DFT results

compound, symmetry, system, functional, result
MgSnSb2, I-42d, -, r2SCAN, cell volume per atom 34.8 A^3/atom
hafnium trialuminide, "I4/mmm, tetragonal", spin-orbit: if heavy, "Ziman's formula (on r²SCAN's electron-phonon coupling, with PBEsol's spin-orbit correction)", "temperature coefficient of the phonon-limited resistivity at 300 K (r2SCAN, with any spin-orbit correction) 0.391 % per K"
CuAl2AsSe2, I-4m2, -, r2SCAN, K_0 73 GPa
NbSnAlO₆, "P4₂nm, tetragonal", -, SCAN, cell volume per atom 10.8 A^3/atom
GaSb₃O₆, "P2₁/c, monoclinic", (010) slab, r²SCAN+rVV10, γ_surf 0.44 J/m2
CdMg₂Te₃, "P3m1, trigonal", start: r²SCAN, G0W0 from r²SCAN, lowest direct r2SCAN+G0W0 bandgap 2.88 eV; minimum direct gap minus fundamental gap from G0W0 on top of r2SCAN 0.00 eV
Pd₂Rh₂SrBa₄Ge₄H₅F, "Imm2, orthorhombic", -, r2SCAN, calculated VBM–CBM gap 0.00 eV
AlCa₂SiAs, "P6₃mc, hexagonal", no spin, HSE06, calculated VBM–CBM gap 0.42 eV
IrSiP, "Pmn2₁, orthorhombic", (100) slab, r2SCAN, work function 4.89 eV
GaAuMg, "P6̄2m, hexagonal", -, r²SCAN+rVV10, ω_p (maximum over directions) 6.45 eV; difference between the maximum and minimum plasma frequencies 0.83 eV
TiFe₂MnO₆, "R3, rhombohedral", -, r²SCANh, formation energy -2.33 eV per atom
Pt₃Mg₂O₈, "C2/m, monoclinic", temperature: 300, "Boltzmann equation in PET-MAD, on a structure that the potential relaxed and DFT didn't", "average κ_L at 300 K (MLIP, BTE) 25.76 W/(m·K); highest principal lattice thermal conductivity at 300 K from the Peierls–Boltzmann equation with a machine-learned force field 37.50 W/(m·K); smallest principal value of the MLIP-based BTE lattice thermal conductivity tensor at 300 K 9.66 W/(m·K); lattice thermal conductivity anisotropy ratio κ_max/κ_min at 300 K (BTE, machine-learned potential) 3.88; directionally averaged lattice thermal conductivity κ_L of the isotopically pure crystal at 300 K from the phonon BTE with an ML potential 26.00 W/(m·K); mean relative phonon linewidth at 300 K (BTE, machine-learning potential) 1.14 %"
SnBe₂As₅, "P2/m, monoclinic", temperature: 300, "Boltzmann equation in PET-MAD, on a structure that the potential relaxed and DFT didn't", "relative weight of the Wigner coherence term in κ_lat at 300 K (BTE with an ML interatomic potential) 0.47 %; 4ph share of the total scattering rate of heat-carrying phonons at 300 K (phonon BTE with an ML potential) 6.2 %; phonon mean free path at which the normalized cumulative κ_L reaches 0.5 (BTE with an MLFF, T = 300 K) 109.5 nm; lattice contribution to the a-axis thermal conductivity at 300 K (MLFF + BTE) 10.61 W/(m·K); MLIP-BTE κ_l ∥ b at 300 K 29.94 W/(m·K); lattice contribution to the c-axis thermal conductivity at 300 K from Boltzmann transport theory with a machine learning potential (MLP) 6.30 W/(m·K)"
RuTlI₃, "Pnma, orthorhombic", (100) slab, r²SCAN+rVV10, γ_surf 0.37 J/m2
Rb3Cu2ZnF9, Cmcm, -, r2SCAN, formation energy -2.51 eV per atom
Zn₂OSe, "I4̄2d, tetragonal", -, Boltzmann equation in r²SCAN, "ratio of coherence conductivity κ_c to total lattice thermal conductivity κ_L at 300 K (BTE with the r2SCAN functional) 1.43 %; ratio of maximum to minimum directional lattice thermal conductivity at 300 K from the Boltzmann transport equation with the r2SCAN functional 1.13; lowest directional κ_L at 300 K (r2SCAN, phonon BTE) 10.82 W/(m·K); mean fractional phonon linewidth ⟨Γ/ω⟩ at T = 300 K from r²SCAN 1.0 %; orientationally averaged κ_lat at 300 K from r2SCAN 11.3 W/(m·K)"
V₂Cu₂Tl₃O₈, "P1̄, triclinic", -, r²SCAN+U, calculated minimum direct energy gap 1.40 eV
Bi₃LuO₆, "P2/c, monoclinic", -, r2SCAN, cell volume per atom 16.9 A^3/atom
MoNbSi₄, "P4/mmm, tetragonal", (101) slab, r2SCAN, γ_surf 2.19 J/m2
LiMg, Fd-3m, -, r2SCAN, formation energy -0.03 eV per atom
Sn₃PdTc₂Pa₃, "P6̄2m, hexagonal", -, r2SCAN, cell volume per atom 21.4 A^3/atom
NbTa₄Ti₃Gd₄Ca₃NaO₂₈, "P2/m, monoclinic", -, r2SCAN, cell volume per atom 12.5 A^3/atom
Ga₄CaAs₄, "P3̄m1, trigonal", -, "r²SCAN, quasi-harmonic to first order", "r²SCAN orientation-averaged coefficient of linear thermal expansion at 300 K 9.1 ppm/K; average linear thermal expansion coefficient from 300 to 1000 K calculated with r2SCAN 9.6 ppm/K; Grüneisen γ (300 K, r²SCAN) 1.04; thermal pressure coefficient αK_T at 300 K calculated with r²SCAN 1.76 MPa/K"
Hf₂Pb₃O₉F₂, "C2/c, monoclinic", -, r²SCAN+rVV10, cell volume per atom 13.5 A^3/atom